DFT results

1. Co8MgSc3 (space group R3m): r2SCAN volume 14 Å3/atom
2. AgAuGa (space group P-6m2): r2SCAN elastic tensor component C11 154 GPa, elastic tensor component C12 118 GPa, elastic tensor component C13 81.5 GPa, elastic tensor component C33 109 GPa, elastic tensor component C44 16.2 GPa
3. CrCaP2O7 (space group P-1): r2SCAN+U shifted to the HSE06 gap direct absorption onset at α = 1 μm⁻¹ 4.60 eV, theoretical blueshift of the absorption onset from the bandgap 0.12 eV, direct absorption onset at α = 10 μm⁻¹ 7.07 eV, 589 nm absorption coefficient due to k-conserving transitions 0.00 per μm, theoretical maximum power conversion efficiency of a 0.5 μm thick solar cell from direct absorption 0.0 %
4. KZrHP2O8 (space group P2/c): r2SCAN bulk modulus B 49 GPa
5. Sr2In2Bi2As (space group C2/m): r2SCAN+rVV10 elastic tensor component C46 0.2 GPa
6. VCaF4 (space group C2/c): r2SCAN+U shifted to the HSE06 gap direct absorption onset at α = 1 μm⁻¹ 4.30 eV, theoretical blueshift of the absorption onset from the bandgap 0.72 eV, direct absorption onset at α = 10 μm⁻¹ 9.19 eV, 589 nm absorption coefficient due to k-conserving transitions 0.00 per μm, theoretical maximum power conversion efficiency of a 0.5 μm thick solar cell from direct absorption 0.0 %
7. FeNi2Se3 (space group P2_1/m): r2SCAN+rVV10 mean Bader atomic volume of nickel 11.5 Å³, mean Bader atomic volume of iron 10.6 Å³, mean Bader atomic volume of selenium 24.6 Å³
8. AlAuSc (space group P-62c): r2SCAN elastic tensor component C11 189 GPa, elastic tensor component C12 64.0 GPa, elastic tensor component C13 107 GPa, elastic tensor component C33 115 GPa, elastic tensor component C44 84.1 GPa